DFT results

crystal; space group; system; functional; remark; formation enthalpy [eV]
gallium selenide; -; neutral v_Se center in a sheet, Se-rich limit, 36-atom supercell; SevenNet-l3i5 (machine-learned potential); -; 2.07
GeSn7; P-43m, no. 215; neutral v_Sn center (next to 1 Ge and 3 Sn), Sn-rich limit, 32-atom supercell; DFT (PBE); doubtful; 1.89
PtTe; R-3m; neutral Pt interstitial, 28-atom cell, Te-rich; DFT (PBE); doubtful: it includes the strain energy of another functional's geometry; 1.73
Ba2SrTi3O9; Pm, no. 6; neutral Ti_Ba center (site 2 of 2), 30-site supercell, all Δμ = 0 relative to the elemental phases; SevenNet-l3i5 (machine-learned potential); -; 2.50
LiGe2N3; Cmc2_1, no. 36; neutral Li_i center, 36-site supercell, all Δμ = 0 relative to the elemental phases; DFT-LDA; doubtful: it includes the strain energy of another functional's geometry; 1.81
Al3InPAs3; Amm2; neutral P-on-Al antisite (next to 4 As), 32-atom cell, from the pure elements; DFT-LDA; doubtful: it includes the strain energy of another functional's geometry; 2.70
MgCdTe2; P3m1; neutral Cd-on-Mg antisite, 36-atom cell, from the pure elements; MACE-MPA-0 (machine-learned potential); -; 0.84
TaWS4; P-6m2, no. 187; neutral F_i center, 24-site supercell, all Δμ = 0 relative to the elemental phases; PBE+D3(BJ); -; -0.27
Ga4B2P5Sb; P3m1, no. 156; neutral P_B center (site 2 of 2), 36-site supercell, all Δμ = 0 relative to the elemental phases; r²SCAN+D3(BJ)-ATM; -; 0.20
CuZnS2; P-4m2, no. 115; neutral v_Zn center, 32-site supercell, all Δμ = 0 relative to the elemental phases; DFT-LDA; doubtful: it includes the strain energy of another functional's geometry; 3.46
InBP2; R3m, no. 160; neutral v_P center (4-fold site), 28-site supercell, all Δμ = 0 relative to the elemental phases; r²SCAN+D3(BJ); doubtful: it includes the strain energy of another functional's geometry; -0.30
InScO3; R32, no. 155; neutral Sc_In center, 40-site supercell, all Δμ = 0 relative to the elemental phases; DFT (PBE); -; -4.96
BaSrCl4; P4/mmm, no. 123; neutral Cl_i center, 24-site supercell, all Δμ = 0 relative to the elemental phases; DFT (PBEsol); -; 1.01
Zn2InAl3O8; P1; neutral Al vacancy (site 1 of 3), 28-atom cell, from the pure elements; MACE-MPA-0 (machine-learned potential); -; 11.17
TiTaSi4; Amm2, no. 38; neutral v_Si center (site 2 of 4), 30-site supercell, all Δμ = 0 relative to the elemental phases; PET-OMAD-S (machine-learned potential); -; 0.29
ZrTaSe2Te2; P2/m, no. 10; neutral Te_Ta center, 24-site supercell, all Δμ = 0 relative to the elemental phases; DFT (PBEsol); -; 2.58